Simulation summary

HSE06 on r²SCAN geometries run on amorphous InGaZnO_x (In/Ga/Zn molar ratio 3/2/1), O atom (bonded to 2 In and 1 Ga; 3.56 Å from the defect) at an O vacancy holding two H (charge +2; as one H on metal and a hydroxyl; the missing O was bonded to 2 In and 1 Ga; nearest metals In at 2.0 Å, In at 2.1 Å, Ga at 2.8 Å, Ga at 3.0 Å and Ga at 3.4 Å) (remark: such values missed their lab check; a learned potential made the glass) finished: quadrupole coupling C_Q of ¹⁷O = -4.09 MHz
r2SCAN run on amorphous InGaZnO_x (In/Ga/Zn molar ratio 2/3/1), O atom (bonded to 1 In, 2 Ga and 1 Zn; 2.65 Å from the defect) at interstitial H (charge -1; as H on metal; nearest metals Zn at 1.7 Å, Zn at 2.0 Å, In at 2.4 Å, In at 2.8 Å and Ga at 3.6 Å) (remark: such values missed their lab check; a learned potential made the glass; usually not the lowest form at this charge; includes a lasting rearrangement of the glass) finished: quadrupole coupling C_Q of ¹⁷O = -3.04 MHz, field-gradient asymmetry η = 0.74
r2SCAN run on a-InGaO (In:Ga = 2:1), O atom (bonded to 4 In; 3.06 Å from the defect) at interstitial H (charge -1; as a hydroxyl; nearest metals In at 2.6 Å, In at 2.6 Å, In at 2.8 Å, In at 2.9 Å and In at 3.3 Å) (remark: such values missed their lab check; a learned potential made the glass; metals trap two of the electrons, and in HSE06 such forms are almost never as stable as charge +1; the sign means little, as η is near 1) finished: quadrupole coupling C_Q of ¹⁷O = 2.72 MHz, field-gradient asymmetry η = 0.93
r2SCAN run on a-InGaO (In:Ga = 1:1), O atom (bonded to 3 Ga; 2.69 Å from the defect) at an O vacancy with one H 3.7 Å away (charge -1; as H on metal; the missing O was bonded to 1 In and 2 Ga; the metals nearest to the vacant site are In at 1.5 Å, In at 2.0 Å, In at 2.4 Å, In at 3.3 Å and Ga at 3.3 Å) (remark: such values missed their lab check; a learned potential made the glass; it may ionize in a larger cell; metals trap two of the electrons, and in HSE06 such forms are almost never as stable as charge +1) finished: quadrupole coupling C_Q of ¹⁷O = 6.08 MHz, field-gradient asymmetry η = 0.10
r²SCAN with semicore states run on amorphous InGaZnO_x (In/Ga/Zn molar ratio 1/2/1), O atom (bonded to 2 Ga and 1 Zn at 1.78 to 1.94 Å), non-defective cell, melt-quench realization 5 (remark: such values missed their lab check; a learned potential made the glass) finished: quadrupole coupling C_Q of ¹⁷O = 4.63 MHz
r2SCAN run on amorphous Ga-Zn oxide (Ga:Zn = 1:1), O atom (bonded to 1 Ga and 3 Zn; 3.50 Å from the defect) at an O vacancy holding one H (charge +1; as H on metal; the missing O was bonded to 1 Ga and 2 Zn; nearest metals Zn at 2.0 Å, Ga at 2.1 Å, Zn at 2.3 Å, Ga at 2.9 Å and Ga at 3.2 Å) (remark: such values missed their lab check; a learned potential made the glass) finished: quadrupole coupling C_Q of ¹⁷O = -2.12 MHz, field-gradient asymmetry η = 0.52
LAK on r²SCAN geometries run on amorphous Ga-Zn oxide (Ga:Zn = 1:5), O atom (of a hydroxyl; neighbours Zn at 1.99 Å (which has 4 O), Zn at 1.99 Å (4 O), Zn at 2.03 Å (4 O); H at 0.966 Å; 0.97 Å from the defect) at an O vacancy holding two H (charge +2; as one H on metal and a hydroxyl; the missing O was bonded to 2 Ga and 1 Zn; nearest metals Ga at 1.7 Å, Zn at 2.0 Å, Ga at 2.9 Å, Zn at 3.0 Å and Ga at 3.3 Å) (remark: such values missed their lab check; a learned potential made the glass) finished: quadrupole coupling C_Q of ¹⁷O = -6.58 MHz, field-gradient asymmetry η = 0.08
LAK on r²SCAN geometries run on a-InZnO (In:Zn = 5:1), O atom (bonded to 3 In and 1 Zn; 3.01 Å from the defect) at an O vacancy holding two H (charge 0; as two H on metals; the missing O was bonded to 3 In; nearest metals In at 1.8 Å, In at 2.3 Å, In at 2.4 Å, In at 3.1 Å and In at 3.3 Å) (remark: such values missed their lab check; a learned potential made the glass; the sign means little, as η is near 1) finished: quadrupole coupling C_Q of ¹⁷O = -3.12 MHz
LAK on r²SCAN geometries run on a-InZnO (In:Zn = 2:1), O atom (bonded to 2 In and 2 Zn at 2.06 to 2.15 Å), non-defective cell, melt-quench realization 4 (remark: such values missed their lab check; a learned potential made the glass) finished: quadrupole coupling C_Q of ¹⁷O = -1.43 MHz
LAK on r²SCAN geometries run on amorphous InGaZnO_x (In/Ga/Zn molar ratio 1/4/1), O atom (bonded to 1 In and 2 Ga; 2.47 Å from the defect) at an O vacancy holding one H (charge +1; as H on metal; the missing O was bonded to 1 In and 3 Ga; nearest metals Ga at 1.9 Å, Ga at 2.1 Å, Ga at 2.5 Å, In at 2.5 Å and Ga at 3.2 Å) (remark: such values missed their lab check; a learned potential made the glass) finished: quadrupole coupling C_Q of ¹⁷O = 5.28 MHz
HSE06 on r²SCAN geometries run on a-InGaZnO4 (low density, 5.24 g/cc), O atom (bonded to 1 In, 1 Ga and 1 Zn; to 2 In, 1 Ga and 1 Zn without the defect; 2.91 Å from the defect) at interstitial H (charge +1; as a hydroxyl; nearest metals Ga at 2.4 Å, In at 2.6 Å, Zn at 2.7 Å, Ga at 2.9 Å and Zn at 3.4 Å) (remark: such values missed their lab check; a learned potential made the glass) finished: quadrupole coupling C_Q of ¹⁷O = 4.35 MHz
r²SCAN with semicore states run on amorphous InGaZnO_x (In/Ga/Zn molar ratio 1/3/6), O atom (bonded to 5 Zn at 1.87 to 2.22 Å), non-defective cell, melt-quench realization 7 (remark: such values missed their lab check; a learned potential made the glass) finished: quadrupole coupling C_Q of ¹⁷O = 3.50 MHz
r2SCAN run on amorphous InGaZnO_x (In/Ga/Zn molar ratio 1/3/2), O atom (bonded to 1 In and 2 Ga; 3.79 Å from the defect) at an O vacancy (charge +2; the missing O was bonded to 2 Ga and 1 Zn; nearest metals Ga at 1.9 Å, Zn at 2.6 Å, Ga at 2.6 Å, Ga at 3.3 Å and Zn at 3.4 Å) (remark: such values missed their lab check; a learned potential made the glass) finished: quadrupole coupling C_Q of ¹⁷O = 4.43 MHz, field-gradient asymmetry η = 0.83
HSE06 on r²SCAN geometries run on amorphous InGaZnO_x (In/Ga/Zn molar ratio 10/1/1), O atom (bonded to 3 In; 1.71 Å from the defect) at interstitial H (charge -1; as a hydroxyl; nearest metals Ga at 2.5 Å, In at 2.7 Å, In at 2.9 Å, In at 2.9 Å and In at 2.9 Å) (remark: such values missed their lab check; a learned potential made the glass; metals trap two of the electrons, and in HSE06 such forms are almost never as stable as charge +1) finished: quadrupole coupling C_Q of ¹⁷O = -4.18 MHz
HSE06 on r²SCAN geometries run on a-GaZnO (Ga:Zn = 1:2), O atom (bonded to 1 Ga and 2 Zn; 3.75 Å from the defect) at an O vacancy (charge +2; the missing O was bonded to 3 Zn; nearest metals Zn at 2.1 Å, Zn at 2.7 Å, Zn at 2.7 Å, Ga at 3.2 Å and Zn at 3.3 Å) (remark: such values missed their lab check; a learned potential made the glass; includes a lasting rearrangement of the glass) finished: quadrupole coupling C_Q of ¹⁷O = 5.00 MHz
r²SCAN with semicore states run on a-InZnO (In:Zn = 1:3), O atom (bonded to 1 In and 3 Zn at 1.95 to 2.11 Å), non-defective cell, melt-quench realization 7 (remark: such values missed their lab check; a learned potential made the glass) finished: quadrupole coupling C_Q of ¹⁷O = -1.75 MHz
r²SCAN with semicore states run on amorphous InGaZnO_x (In/Ga/Zn molar ratio 4/1/1), O atom (bonded to 2 In and 1 Ga at 1.96 to 2.11 Å), non-defective cell, melt-quench realization 6 (remark: such values missed their lab check; a learned potential made the glass) finished: quadrupole coupling C_Q of ¹⁷O = 3.17 MHz
HSE06 on r²SCAN geometries run on amorphous Ga-Zn oxide (Ga:Zn = 2:1), O atom (bonded to 3 Ga and 1 Zn; to 2 Ga and 1 Zn without the defect; 3.85 Å from the defect) at interstitial H (charge -1; as H on metal; nearest metals Ga at 1.5 Å, Zn at 2.4 Å, Ga at 2.5 Å, Ga at 2.9 Å and Ga at 3.3 Å) (remark: such values missed their lab check; a learned potential made the glass; usually not the lowest form at this charge) finished: quadrupole coupling C_Q of ¹⁷O = 3.24 MHz
r²SCAN with semicore states run on a-InGaO (In:Ga = 1:5), O atom (bonded to 3 Ga at 1.80 to 2.04 Å), non-defective cell, melt-quench realization 7 (remark: such values missed their lab check; a learned potential made the glass) finished: quadrupole coupling C_Q of ¹⁷O = 5.67 MHz
HSE06 on r²SCAN geometries run on amorphous In-Ga-Zn oxide (In:Ga:Zn = 2:1:1), O atom (neighbours Ga at 1.93 Å (which has 4 O), Zn at 1.95 Å (4 O), In at 2.14 Å (6 O); 2.53 Å from the defect) at an O vacancy holding one H (charge -1; as H on metal; the missing O was bonded to 1 In, 1 Ga and 1 Zn; nearest metals Zn at 1.5 Å, Ga at 1.8 Å, In at 2.0 Å, Ga at 2.7 Å and Zn at 3.5 Å) (remark: such values missed their lab check; a learned potential made the glass; the structure isn't a minimum in HSE06; it may ionize in a larger cell; metals trap two of the electrons, and in HSE06 such forms are almost never as stable as charge +1) finished: quadrupole coupling C_Q of ¹⁷O = 4.38 MHz, field-gradient asymmetry η = 0.30
HSE06 on r²SCAN geometries run on amorphous In-Ga oxide (In:Ga = 1:2), O atom (bonded to 1 In and 2 Ga; 3.12 Å from the defect) at interstitial H (charge -1; as H on metal; nearest metals Ga at 1.6 Å, In at 2.1 Å, Ga at 2.8 Å, Ga at 2.8 Å and Ga at 2.8 Å) (remark: such values missed their lab check; a learned potential made the glass; usually not the lowest form at this charge; the sign means little, as η is near 1) finished: quadrupole coupling C_Q of ¹⁷O = -3.98 MHz
LAK on r²SCAN geometries run on amorphous Ga-Zn oxide (Ga:Zn = 5:1), O atom (bonded to 2 Ga and 1 Zn; 2.72 Å from the defect) at interstitial H (charge -1; as H on metal; nearest metals Zn at 1.7 Å, Ga at 1.7 Å, Zn at 2.5 Å, Ga at 2.9 Å and Ga at 3.1 Å) (remark: such values missed their lab check; a learned potential made the glass; usually not the lowest form at this charge) finished: quadrupole coupling C_Q of ¹⁷O = -5.22 MHz
HSE06 on r²SCAN geometries run on amorphous In-Zn oxide (In:Zn = 1:5), O atom (bonded to 1 In and 3 Zn; 2.72 Å from the defect) at an O vacancy holding one H (charge -1; as H on metal; the missing O was bonded to 2 In and 2 Zn; nearest metals Zn at 1.8 Å, Zn at 2.0 Å, In at 2.3 Å, In at 2.7 Å and Zn at 3.4 Å) (remark: such values missed their lab check; a learned potential made the glass; it may ionize in a larger cell; metals trap two of the electrons, and in HSE06 such forms are almost never as stable as charge +1) finished: quadrupole coupling C_Q of ¹⁷O = 2.69 MHz
LAK on r²SCAN geometries run on amorphous-phase Ga2O3, O atom (bonded to 3 Ga; 3.12 Å from the defect) at an O vacancy holding two H (charge +2; as one H on metal and a hydroxyl; the missing O was bonded to 3 Ga; nearest metals Ga at 1.8 Å, Ga at 1.8 Å, Ga at 2.3 Å, Ga at 2.9 Å and Ga at 3.3 Å) (remark: such values missed their lab check; a learned potential made the glass) finished: quadrupole coupling C_Q of ¹⁷O = 5.44 MHz
r2SCAN run on amorphous InGaZnO_x (In/Ga/Zn molar ratio 3/1/1), O atom (bonded to 2 In, 1 Ga and 1 Zn; 2.32 Å from the defect) at interstitial H (charge +1; as a hydroxyl; nearest metals In at 2.6 Å, In at 2.6 Å, In at 2.6 Å, Ga at 2.7 Å and In at 2.8 Å) (remark: such values missed their lab check; a learned potential made the glass; includes a lasting rearrangement of the glass) finished: quadrupole coupling C_Q of ¹⁷O = -3.06 MHz, field-gradient asymmetry η = 0.68
LAK on r²SCAN geometries run on a-InZnO (In:Zn = 1:1), O atom (bonded to 1 In and 2 Zn; 2.72 Å from the defect) at interstitial H (charge -1; as H on metal; nearest metals Zn at 1.6 Å, Zn at 1.7 Å, In at 3.3 Å, Zn at 3.5 Å and In at 3.6 Å) (remark: such values missed their lab check; a learned potential made the glass; usually not the lowest form at this charge; the sign means little, as η is near 1) finished: quadrupole coupling C_Q of ¹⁷O = 4.62 MHz
LAK on r²SCAN geometries run on amorphous In-Ga-Zn oxide (In:Ga:Zn = 2:1:2), O atom (bonded to 3 In and 1 Ga; 3.44 Å from the defect) at an O vacancy (charge 0; the missing O was bonded to 1 In, 1 Ga and 1 Zn; nearest metals Ga at 1.6 Å, In at 1.6 Å, Zn at 2.0 Å, In at 3.3 Å and Zn at 3.4 Å) (remark: such values missed their lab check; a learned potential made the glass) finished: quadrupole coupling C_Q of ¹⁷O = 2.41 MHz